DFT (r2SCAN) gives Ni3Ga2Ge (C2/m) a ρ of 8.25 g/cm3, a signed distance to the hull of all other phases (positive above) of 50 meV atom⁻¹, a cohesive energy Ec of 4.23 eV per atom and a total DOS at the Fermi energy of 0.41 per eV per atom.
DFT (r2SCAN) predicts that ZrTi2C (Cm) has a ρ of 5.31 g/cm3, a signed distance to the hull of all other phases (positive above) of 27 meV atom⁻¹, a cohesive energy Ec of 6.21 eV per atom and a total DOS at the Fermi energy of 0.55 per eV per atom.
DFT (r2SCAN) gives tetragonal scheelite bismuth vanadium tetraoxide (I4_1/a) a ρ of 7.06 g/cm3, a signed distance to the hull of all other phases (positive above) of -62 meV atom⁻¹ and a cohesive energy Ec of 5.17 eV per atom. Experimentally, BiVO4 (pucherite, Pbcn) has a density of 6.57 g/cm³ (calculated from X-ray cell).
DFT (r2SCAN) predicts that ScMg2Si2 (P21/c) has a ρ of 2.51 g/cm3, a cohesive energy Ec of 3.71 eV per atom and a total DOS at the Fermi energy of 0.272 per eV per atom.
r2SCAN+rVV10 gives PdScAlTe5 (C2/m) a ρ of 5.87 g/cm3, a signed distance to the hull of all other phases (positive above) of 43 meV atom⁻¹, a cohesive energy Ec of 3.82 eV per atom and a total DOS at the Fermi energy of 0.21 per eV per atom.
r2SCAN+rVV10 gives Ga2Sn2O5 (P2/c) a ρ of 5.95 g/cm3, a signed distance to the hull of all other phases (positive above) of 47 meV atom⁻¹ and a cohesive energy Ec of 4.82 eV per atom.
DFT (r2SCAN) gives InZrN (P4/nmm) a ρ of 6.59 g/cm3, a signed distance to the hull of all other phases (positive above) of 227 meV atom⁻¹, a cohesive energy Ec of 5.37 eV per atom and a total DOS at the Fermi energy of 0.30 per eV per atom.
DFT (r2SCAN) gives Sr3Al5P (Cmcm) a ρ of 2.98 g/cm3, a signed distance to the hull of all other phases (positive above) of 79 meV atom⁻¹, a cohesive energy Ec of 3.43 eV per atom and a total DOS at the Fermi energy of 0.41 per eV per atom.